Task: estimate the DFT (PBE) result for CoNiCd2Sb8 in P-1.
Answer: average volume per atom 24.6 Å3/atom

Q: What does r2SCAN meta-GGA give for the (110) surface of Li2AgIn in F-43m (6.9 Å film) (remark: doubtful: it includes the strain energy of another functional's geometry)?
A: The surface energy σ is 0.82 J/m2.